baddeleyite-type HfO2, V_Hf-V_O associate by hybrid DFT (HSE06) (remark: v_Hf–v_O(-4) may not be converged; v_Hf(-4) may not be converged) -> E_bind (isolated defects minus complex) for V_Hf⁴⁻ + V_O⁰ ⇌ (V_Hf–V_O)⁴⁻ 0.32 eV